Formula  Space group  Case  Functional  Remark  Surface energy σ [J m-2]
Ti2CrCo (110)  No. 123  4.2 Å film  r²SCAN  -  2.3
tetragonal BaFe2As2  I4/mmm  (101) surface, 3.7 Å film  GGA-PBEsol  -  1.1
HfZrC  P3m1  (11-20) surface, 4.9 Å film  HISS  doubtful: it includes the strain energy of another functional's geometry  2.6
Mg3S2Se (010)  No. 71  13.2 Å film  LDA  -  0.5
Zr2Mo3Si4 (010)  No. 14  10.1 Å film  r²SCAN  -  2.4
SrAu2Zn2 (100)  No. 139  6.3 Å film  optB86b-vdW  doubtful: it includes the strain energy of another functional's geometry  1.0
Sr6Rh2Ag (11-20)  No. 162  14.7 Å film  HSE  doubtful: it includes the strain energy of another functional's geometry  0.6
cadmium diarsenide (010)  No. 33  8.5 Å film  PBEsol+D3(BJ)  doubtful: it includes the strain energy of another functional's geometry  0.9
V2RhC (11-20)  No. 194  4.2 Å film  LDA  doubtful: it includes the strain energy of another functional's geometry  3.4
WRh (101)  No. 123  8.9 Å film  PET-OMAD-S (machine-learned potential)  -  2.6
Ti2MoC3  Pnma  (001) surface, 4.6 Å film  LDA  doubtful: it includes the strain energy of another functional's geometry  4.0
sodium copper trifluoride (001)  No. 62  8.1 Å film  SOGGA  doubtful: it includes the strain energy of another functional's geometry  0.3